With LAK on r²SCAN geometries, we obtain for a Ga atom (neighbours O at 1.87, 1.88, 2.00 and 2.08 Å; H at 1.77 Å; nearest metal Ga at 2.87 Å; 1.77 Å from the defect) at an O vacancy holding two H (charge +2; as one H on metal and a hydroxyl; the missing O was bonded to 3 Ga; nearest metals Ga at 1.8 Å, Ga at 1.8 Å, Ga at 2.3 Å, Ga at 2.9 Å and Ga at 3.3 Å) in amorphous Ga2O3 (remark: such values missed their lab check; a learned potential made the glass) a ⁷¹Ga NMR quadrupolar coupling parameter C_Q of -14.9 MHz and an EFG asymmetry parameter η of 0.73.

Calculations on a Ga atom (with a share of the trapped electrons; neighbours O at 1.90, 1.93 and 1.94 Å; nearest metal Ga at 2.62 Å; 1.71 Å from the defect) at an O vacancy with one H 2.3 Å away (charge -1; as H on metal; the missing O was bonded to 1 In and 3 Ga; the metals nearest to the vacant site are Ga at 1.6 Å, Ga at 1.7 Å, Ga at 2.3 Å, In at 2.7 Å and Ga at 3.3 Å) in amorphous In-Ga oxide (In:Ga = 1:2) with r2SCAN (remark: such values missed their lab check; a learned potential made the glass; metals trap two of the electrons, and in HSE06 such forms are almost never as stable as charge +1; the sign means little, as η is near 1) yield a ⁷¹Ga NMR quadrupolar coupling parameter C_Q of 17.5 MHz and an EFG asymmetry parameter η of 0.96.

Calculations on a Ga atom (bonded to 4 O; 3.87 Å from the defect) at an O vacancy holding one H (charge +1; as H on metal; the missing O was bonded to 1 Ga and 2 Zn; nearest metals Zn at 1.6 Å, Zn at 1.9 Å, Ga at 2.8 Å, Ga at 3.2 Å and Ga at 3.4 Å) in amorphous Ga-Zn-O with Ga:Zn = 1:1 with HSE06 on r²SCAN geometries (remark: such values missed their lab check; a learned potential made the glass; includes a lasting rearrangement of the glass) yield a ⁷¹Ga NMR quadrupolar coupling parameter C_Q of 12.9 MHz.

With LAK on r²SCAN geometries, we obtain for a Ga atom (bonded to 4 O; 2.67 Å from the defect) at interstitial H (charge -1; as H on metal; nearest metals Ga at 1.5 Å, Ga at 2.6 Å, Ga at 2.7 Å, In at 2.8 Å and Ga at 3.1 Å) in amorphous In-Ga-O with In:Ga = 1:5 (remark: such values missed their lab check; a learned potential made the glass; usually not the lowest form at this charge; includes a lasting rearrangement of the glass) a ⁷¹Ga NMR quadrupolar coupling parameter C_Q of 19.7 MHz.

Calculations on a Ga atom (neighbours O at 1.84, 1.86 and 1.86 Å; H at 1.66 Å; nearest metal Zn at 2.73 Å; 1.66 Å from the defect) at an O vacancy holding one H (charge +1; as H on metal; the missing O was bonded to 3 Ga; nearest metals Ga at 1.8 Å, Ga at 1.9 Å, Ga at 2.9 Å, Ga at 3.5 Å and Zn at 3.5 Å) in amorphous Ga-Zn-O with Ga:Zn = 2:1 with HSE06 on r²SCAN geometries (remark: such values missed their lab check; a learned potential made the glass) yield a ⁷¹Ga NMR quadrupolar coupling parameter C_Q of -10.2 MHz and an EFG asymmetry parameter η of 0.58.

Calculations on a Ga atom (bonded to 4 O; 3.20 Å from the defect) at interstitial H (charge -1; as a hydroxyl; nearest metals Ga at 2.4 Å, Ga at 2.5 Å, Ga at 2.6 Å, Ga at 3.1 Å and Ga at 3.2 Å) in amorphous Ga-Zn oxide (Ga:Zn = 5:1) with HSE06 on r²SCAN geometries (remark: such values missed their lab check; a learned potential made the glass; metals trap two of the electrons; includes a lasting rearrangement of the glass) yield a ⁷¹Ga NMR quadrupolar coupling parameter C_Q of -23.8 MHz.

With LAK on r²SCAN geometries, we obtain for a Ga atom (bonded to 4 O; 3.73 Å from the defect) at interstitial H (charge +1; as a hydroxyl; nearest metals Ga at 2.3 Å, Ga at 2.4 Å, Zn at 2.5 Å, Zn at 2.6 Å and Ga at 3.1 Å) in amorphous indium gallium zinc oxide with an atomic ratio of In:Ga:Zn = 1:4:1 (remark: such values missed their lab check; a learned potential made the glass) a ⁷¹Ga NMR quadrupolar coupling parameter C_Q of -11.8 MHz.

With HSE06 on r²SCAN geometries, we obtain for a Ga atom (bonded to 4 O; 3.93 Å from the defect) at an O vacancy holding one H (charge -1; as H on metal; the missing O was bonded to 3 In and 1 Zn; nearest metals Zn at 2.1 Å, In at 2.3 Å, In at 2.5 Å, In at 2.5 Å and In at 2.8 Å) in low-density amorphous InGaZnO4 (5.53 g/cm³) (remark: such values missed their lab check; a learned potential made the glass; it may ionize in a larger cell; metals trap two of the electrons, and in HSE06 such forms are almost never as stable as charge +1; the sign means little, as η is near 1) a ⁷¹Ga NMR quadrupolar coupling parameter C_Q of -9.0 MHz.